With r²SCAN+rVV10, we obtain for the band of the rock of CH3 bonded to C (mixed with the skeletal bend at N bonded to two C and Hf; skeletal bend at Hf bonded to Ge and three N; the 3rd highest in wavenumber of 3 such; 2 modes per cell) at the reacting site after the step Ge-H* + Hf(NEtMe)4 → Ge-Hf(NEtMe)3* + HNEtMe on Ge(100)-(2×1)-H phase with all dimers doubly occupied as H–Ge–Ge–H (1.3 nm² supercell) (remark: not checked against measurements; the product may have lower forms) an infrared intensity per cell for polarization perpendicular to the surface of 1.3 km/mol. With r²SCAN+rVV10, we obtain for the band of the torsion of OH bonded to Si (mixed with the Si-O stretch of OH bonded to Hf and Si; bend of OH bonded to Hf; one mode per cell) at the reacting site before the step O-HfCl2(OH)* + H2O → O-HfCl(OH)2* + HCl (earlier: HfCl4 binds at O-H and loses Cl as HCl, then H2O replaces the grafted group's Cl with OH, releasing HCl) on hydroxylated α-cristobalite SiO₂(101) (single silanols, 4.9 OH/nm²) (1.6 nm² supercell) (remark: not checked against measurements) an infrared intensity per cell for polarization perpendicular to the surface of 4.5 km/mol. Calculations on the band of the Si-N stretch of NH2 bonded to Hf and Si (the lower in wavenumber of 2 such; one mode per cell) at the reacting site after the step N-H* + HfBr4 → N-HfBr3* + HBr on (0001)-oriented β-Si₃N₄ with 6.0 NH₂ and 6.0 NH surface species per nm² (1.5 nm² supercell) with PBEsol (remark: not checked against measurements; the product may have lower forms; less sure, as it couples to atoms that were held; rough, from few k-points) yield a per-cell infrared absorption intensity summed over x and y in the surface plane of 410 km/mol. Calculations on the band of the wag of H bonded to Ge and Si (mixed with the torsion of GeH2 bonded to Ge; one mode per cell) at the reacting site after the step Ge2H6(g) → Ge2H5* + H* (at neighbouring atoms of two dimers in one row (bare Si and bare Si)) on bare Si(001) slab with the (2×1) reconstruction (2.4 nm² supercell) with r²SCAN+rVV10 (remark: not checked against measurements; the product may have lower forms) yield an infrared intensity per cell for polarization perpendicular to the surface of 1.4 km/mol. With r²SCAN+rVV10, we obtain for the band of the bend of OH bonded to Hf (one mode per cell) at the reacting site before the step O-H* + MoO2Cl2 → O-MoO2Cl* + HCl on amorphous HfO₂ surface with 6.7 OH groups per nm² (1.2 nm² supercell) (remark: not checked against measurements; one small patch, and a learned potential made the glass) an infrared intensity per cell for polarization perpendicular to the surface of 12 km/mol. With r²SCAN+rVV10, we obtain for the band of the Si-O stretch of O bonded to Ga and Si (one mode per cell) at the reacting site after the step O-H* + Si2Cl6 → O-Si(SiCl3)Cl2* + HCl (SiCl3 = trichlorosilyl) on amorphous InGaZnO₄ surface with 6.9 OH groups per nm² (1.2 nm² supercell) (remark: not checked against measurements; one small patch, and a learned potential made the glass; the product may have lower forms) an infrared intensity per cell for polarization perpendicular to the surface of 35 km/mol. With r²SCAN+rVV10, we obtain for the band of the rock of CH2 bonded to C and Ir (mixed with the rock of CH3 bonded to C; one mode per cell) at the reacting site after the step ZnEt2 → ZnEt* + Et* on uncovered (111) face of iridium (1.0 nm² supercell) (remark: not checked against measurements; noisy force constants; the product may have lower forms) an infrared intensity per cell for polarization perpendicular to the surface of 0.0 km/mol. Calculations on the band of the C-C stretch of CH bonded to two C (mixed with the bend of CH bonded to two C and Ru; C-C stretch of CH bonded to two C and Ru; one mode per cell) at the reacting site before the step C5H5* + H* → CpH (earlier: CpH dissociates at a bond to H) on bare Ru(0001) (1.0 nm² cell) with r²SCAN+rVV10 (remark: not checked against measurements) yield an infrared intensity per cell for polarization perpendicular to the surface of 0.0 km/mol.